Computed values

In5AlAs6 (P-4m2), on the lattice of In5AlP6; PBEsol; average nearest-neighbor distance 2.503 Å; As-site bond length averaged over the 4 nearest neighbours 2.516 Å